Crystal	Space group	Method	Shear modulus of elasticity [GPa]	Young's modulus of elasticity [GPa]
NaHf$_2$TaN$_4$	P6$_3$/mmc, No. 194	r²SCAN	118	292
RaMg$_2$As$_2$	P$\bar{3}$m1, No. 164	r²SCAN	35	84
molybdenum(V) oxide (Mo$_2$O$_5$)	C2/m, No. 12	r²SCAN+U	44	114
InNbBO3N	P3	r²SCAN	22	56
Ba$_2$GaGeN	P2$_1$/m, No. 11	r²SCAN+rVV10	26	65
TaNbC	Pca2$_1$, No. 29	r²SCAN	132	340
Hg$_4$BeSe$_5$	I$\bar{4}$, No. 82	r²SCAN+rVV10	18	48
Sc$_7$ZrNiCuGe$_6$	P$\bar{1}$, No. 2	r²SCAN	59	149